DFT results

Zn2PdLaSi (space group No. 44) by PET-OMat-S (machine-learned potential) → Hill shear modulus 31.24 GPa, Young's modulus (Voigt–Reuss–Hill average) 83.83 GPa, Poisson's ratio from the Hill-averaged bulk and shear moduli 0.342, vL (polycrystal) 4.307 km s⁻¹, vt (polycrystal) 2.113 km s⁻¹, θD from the mean sound velocity 263.9 K
SnMn2ZnO6 (space group No. 146), N replacing O (3-fold site), 1 of 24 replaced by DFT-r2SCAN → lattice parameter a 5.140 angstrom, c-axis lattice parameter 13.96 angstrom, ⟨dNN⟩ (dopant site, 3-fold coordination) 1.981 angstrom, change in average atomic volume -0.687 %
Ta3GeN (space group No. 63), Bi replacing Ge, 1 of 6 replaced by DFT-r2SCAN → lattice parameter a 3.304 angstrom, lattice parameter b 10.78 angstrom, c-axis lattice parameter 8.251 angstrom, ⟨dNN⟩ (dopant site, 8-fold coordination) 2.876 angstrom, change in average atomic volume 2.995 %
CaBa2B2Se5S (space group No. 1) by PET-OMAD-S (machine-learned potential) → Hill shear modulus 15.09 GPa, Young's modulus (Voigt–Reuss–Hill average) 39.75 GPa, Γ-point frequency of the computational cell's topmost phonon branch 815.4 1/cm, ΔE_mix vs. C2/m Ba2CaB2S6 and C2/m Ba2CaB2Se6 1.688 meV per atom, Poisson's ratio from the Hill-averaged bulk and shear moduli 0.317, vL (polycrystal) 3.563 km s⁻¹
hexagonal perovskite Nb4Ba5O15, Co replacing Nb (3-fold site), 1 of 4 replaced by PBEsol+SOC → total magnetization of the cell 2.002 μB, largest on-site spin moment 1.116 μB, magnitude of the largest atomic orbital magnetic moment 0.011 μB
CdI2-type vanadium(II) bromide, two-dimensional (2D) nanosheet, layer number N = 1 by r2SCAN+D3(BJ) (remark: not the ground state) → ionization potential 5.25 eV
ScSbO4 (space group No. 65) by DFT-HSE06 → computed E_gap 3.54 eV
double perovskite Cs2NaSbCl6 (space group Fm-3m), neutral Na interstitial, 30-atom cell, from the pure elements by DFT-PBEsol → formation enthalpy -0.01 eV
Sc5GeTe5 (space group No. 12), (100) surface plane, 6.0 Å thick film by r2SCAN+SOC → vacuum work function 4.09 eV
half-Heusler PtErSb by DFT-PBEsol → lattice parameter a 6.521 angstrom
Mg3RhGa2 (space group Immm), (010) surface, 8.8 Å film by BEEF-vdW → vacuum work function 4.28 eV
Zn3BPO7 (space group Cm) by DFT-r2SCAN → average electron effective mass 0.44 m_e